{"formula": "Zn12CrW11O48", "sg": "C2", "case": "no spin", "xc": "r2SCANh", "calculated density [g/cm3]": 7.73}